DFT results

| Formula | System | Theory | Remark | Result |
|---|---|---|---|---|
| amorphous SiO₂ with 4.1×10¹⁴ OH/cm² | reaction [C2H3O2]* + Ru(cymene)(chd) → [C2H3O2]Ru(cymene)* + chd (Ru(cymene)(chd) = (1,3-cyclohexadiene)(p-cymene)ruthenium) at a full inhibitor layer of acetic acid (bound by AcOH + OH* → C2H3O2* + H2O; 3.4 per nm²), less one molecule per cell,, 1.45 nm² cell | HSE06-D3(BJ)//r²SCAN+rVV10 | not checked against measurements; one patch of a glass that a learned potential made; the slab has a lower form | reaction energy (from the separated reactants to the separated products) 1.78 eV |
| GaMe3 adsorbed on fluorinated β-Ga2O3(010), with 2.9 terminal F and 8.7 bridging F per nm² | coverage 0.73 per nm², intact | rev-vdW-DF2//r²SCAN+rVV10 | not checked against measurements; partly dissociated, with a bond stretched by over 18%; the surface is metastable, as it has a lower form; at best metastable, as a reacted form is lower in r2SCAN+rVV10 | adsorption energy (negative if bound) -1.13 eV |